First-principles data

Q: What does r2SCAN give for Cr_i in zirconium disilicide [Cmcm, orthorhombic]?
A: The Cr Bader charge is -0.13 e, the Cr magnetic moment is 0 μB, the V_rel is 13.8 Å^3, the shortest Cr-Si interatomic distance is 2.24 Å and the shortest Cr-Zr interatomic distance is 2.87 Å.

Q: What does r2SCAN give for Cr_Rh in rhodium silicide [Pnma, orthorhombic]?
A: The Cr Bader charge is 0.77 e, the Cr magnetic moment is 2.70 μB, the V_rel is 0.9 Å^3, the shortest Cr-Si interatomic distance is 2.46 Å and the shortest Cr-Rh interatomic distance is 2.78 Å.

Task: estimate the r2SCAN result for Cr on Ru's site at the intrinsic stacking fault on (111) in ruthenium [Fm-3m, cubic].
Answer: Q_Bader(Cr), site nearest the fault plane 0.85 e, distance between chromium and its closest atom, for Cr on the site nearest the fault plane 2.591 Å, net atomic charge of Cr from Bader analysis, far from the fault 0.87 e, dNN(Cr) far from the fault 2.678 Å and relaxation volume Ω_rel in the bulk-like region distant from the fault -0.5 Å^3

Task: estimate the r2SCAN result for diffusion of interstitial chromium in tungsten [Pm-3n, cubic].
Answer: net atomic charge of Cr from Bader analysis, lowest-energy state -0.08 e, local magnetic moment on Cr in the most stable configuration 0 μB, defect-induced volume change upon relaxation, lowest-energy state 16.4 Å^3 and d_min(Cr-W) in the lowest-energy configuration 2.24 Å